DFT results

When CdHg3S3Se (P1) is calculated with HSE06, the theoretical band gap is 0.7 eV.
When the (100) surface of In2Ga3As3Sb2 (Imm2) (4.2 Å film) is calculated with HSE06, the theoretical band gap is 1.9 eV.
We ran HSE06 on SrPdMnGe2(100) surface (I-4m2, tetragonal) (8.5 Å film) and found that its theoretical band gap is 0.0 eV.
We ran r2SCAN+SOC on CaYAgS3(100) surface (P21/m, monoclinic) (14.6 Å film) and found that its theoretical band gap is 1.2 eV.
When CrRh2Co (I4/mmm) is calculated with HSE12s, the theoretical band gap is 0.0 eV.
When Ca2LaNi(110) surface (P4mm, tetragonal) (5.0 Å film) is calculated with PBEsol+DMFT, the theoretical band gap is 0.0 eV.
When a sheet of Mo2ReS5Te (Cm) (1 layer) is calculated with r2SCAN+D3(BJ)-ATM+SOC, the theoretical band gap is 0.0 eV.
We ran HISS on Sc3CuO(110) surface (Cmcm, orthorhombic) (9.4 Å film) and found that its theoretical band gap is 0.0 eV.